Simulation summary

single Ag_ad on Si(111) with all top-layer Si atoms singly Cl-terminated / PBEsol (remark: the same calculation in r2SCAN+rVV10 missed its lab check on barriers) / lowest hopping diffusion barrier 0.132 eV
non-crystalline Ga-Zn oxide of metal composition Ga:Zn = 1:5, O atom (bonded to 1 Ga and 2 Zn; 3.94 Å from the defect) at interstitial H (charge -1; as a hydroxyl; nearest metals Ga at 2.3 Å, Zn at 2.6 Å, Zn at 2.7 Å, Ga at 2.7 Å and Ga at 3.4 Å) / r2SCAN (remark: not checked against measurements; a learned potential made the glass; metals trap two of the electrons, and in HSE06 such forms are almost never as stable as charge +1; without the cell's charged background, about 0.2 eV higher per unit of positive charge; with the core hole its sign may differ) / initial-state O 1s core-level binding energy shift relative to the O average in the defect-free film -0.53 eV / defect-induced initial-state shift in the O 1s binding energy of the same atom -0.15 eV